DFT results

Measurements on unstrained SnSe (Pnma) find a band gap of 0.9 eV (approximate).
Q: What does PBEsol0 give for alpha-tin monoselenide (Pnma) (+1.6% [100] uniaxial strain)?
A: The computed band gap is 1.59 eV.

Task: estimate the r²SCAN result for K2ThSnSeS3 (Pm).
Answer: computed band gap 1.65 eV